Simulation summary

At the AM05 level, antifluorite Li2S in No. 225 ((001) biaxial strain, ε = -1%) shows an energy relative to the unstrained cell of 0.921 meV/atom and a mean in-plane stress, positive in tension of -0.962 GPa. At the DFT (PBE) level, In2Mg2O5 in No. 194 ((11-20) biaxial strain, ε = -2%) shows an energy relative to the unstrained cell of 5.592 meV/atom and a mean in-plane stress, positive in tension of -3.136 GPa. According to PET-OMAD-S (machine-learned potential), ordered In0.5Ga1.5O3 in No. 146 ((0001) biaxial strain, ε = +1%) has an energy relative to the unstrained cell of 2.636 meV/atom and a mean in-plane stress, positive in tension of 3.980 GPa. At the SevenNet-l3i5+D3(BJ) (machine-learned potential) level, In5GaSe5S in P3m1 (+1.5% uniaxial strain along [1-100]) shows an energy relative to the unstrained cell of 0.945 meV/atom and a uniaxial stress, positive in tension of 0.725 GPa. According to GFN1-xTB (tight binding), CuPt-ordered In2PAs in R3m (-0.5% uniaxial strain along [0001]) has an energy relative to the unstrained cell of 0.145 meV/atom and a uniaxial stress, positive in tension of -0.337 GPa. According to DFT (PBE), lonsdaleite Ge (-1.5% axial strain in the [11-20] direction) has an energy relative to the unstrained cell of 2.066 meV/atom and a uniaxial stress, positive in tension of -1.868 GPa. According to DFT (PBE), Al5As2PSb2 in No. 8 (+2.4% axial strain in the [001] direction) has an energy relative to the unstrained cell of 4.942 meV/atom and a uniaxial stress, positive in tension of 2.604 GPa. According to MACE-MPA-0 (machine-learned potential), AsNbPTa in No. 44 ((001) biaxial strain, ε = +0.75%) has an energy relative to the unstrained cell of 2.190 meV/atom and a mean in-plane stress, positive in tension of 2.785 GPa. At the rev-vdW-DF2 level, Ge2SeSn2Te3 in No. 6 (-2.25% axial strain in the [100] direction) shows an energy relative to the unstrained cell of 0.952 meV/atom and a uniaxial stress, positive in tension of -0.467 GPa. At the DFT (PBE) level, ordered Sn0.375Ge0.625 in No. 156 ((0001) biaxial strain, ε = -0.5%) shows an energy relative to the unstrained cell of 0.493 meV/atom and a mean in-plane stress, positive in tension of -0.582 GPa. According to DFT (PBE), AlGa2N3 in No. 156 ((10-10) biaxial strain, ε = -1.2%) has an energy relative to the unstrained cell of 4.004 meV/atom and a mean in-plane stress, positive in tension of -4.621 GPa. At the DFT (PBEsol) level, TiW in No. 65 (+3% axial strain in the [010] direction) (remark: doubtful) shows an energy relative to the unstrained cell of 9.127 meV/atom. At the AM05 level, 4H-SZn in No. 186 ((0001) biaxial strain, ε = +0.8%) shows an energy relative to the unstrained cell of 1.114 meV/atom and a mean in-plane stress, positive in tension of 1.099 GPa. According to DFT (PBEsol), Au4Pd in No. 12 ((010) biaxial strain, ε = +3%) (remark: doubtful) has an energy relative to the unstrained cell of 11.48 meV/atom. At the PET-OMat-S (machine-learned potential) level, Co3F8Zn in No. 10 (-3% axial strain in the [010] direction) shows an energy relative to the unstrained cell of 3.896 meV/atom and a uniaxial stress, positive in tension of -3.389 GPa. According to MACE-MPA-0 (machine-learned potential), a sheet of WPI (+3% biaxial strain in its plane) has an energy relative to the unstrained cell of 21.70 meV/atom and a mean in-plane stress, positive in tension of 2.994 N/m. According to PET-OMat-S (machine-learned potential), alpha-AlF3 in R-3c (+2% biaxial strain in the (0001) plane) has an energy relative to the unstrained cell of 0.933 meV/atom and a mean in-plane stress, positive in tension of 0.099 GPa. At the DFT (PBE) level, Ba2OI2 in Cmmm (+1% uniaxial strain along [010]) shows an energy relative to the unstrained cell of 0.198 meV/atom and a uniaxial stress, positive in tension of 0.208 GPa. According to PBE+D3(BJ), ordered AlAs0.4Sb0.6 in No. 119 (+1.5% (001) biaxial strain, out-of-plane dimension fixed) has an energy relative to the unstrained cell of 4.931 meV/atom and a mean in-plane stress, positive in tension of 1.918 GPa. At the Stillinger-Weber (force field) level, HgZnTe2 in R3m (+2.4% biaxial strain in the (11-20) plane) shows an energy relative to the unstrained cell of 8.001 meV/atom and a mean in-plane stress, positive in tension of 1.703 GPa. At the PET-OMAD-S (machine-learned potential) level, Ba2O9SrTi3 in No. 99 (+2.4% (001) biaxial strain, out-of-plane dimension fixed) shows an energy relative to the unstrained cell of 16.65 meV/atom and a mean in-plane stress, positive in tension of 8.415 GPa. According to DFT (LDA), Ge2As2Te5 in P-3m1 (-1.6% biaxial strain in the (0001) plane) has an energy relative to the unstrained cell of 4.559 meV/atom and a mean in-plane stress, positive in tension of -1.708 GPa. According to MEAM (force field), wurtzite AlN in No. 186 (+1.5% (0001) biaxial strain, out-of-plane dimension fixed) has an energy relative to the unstrained cell of 7.431 meV/atom and a mean in-plane stress, positive in tension of 7.324 GPa. At the DFT (PBEsol) level, α-quartz SiO2 in P3221 (-1% biaxial strain in the (0001) plane) shows an energy relative to the unstrained cell of 0.985 meV/atom and a mean in-plane stress, positive in tension of -0.833 GPa.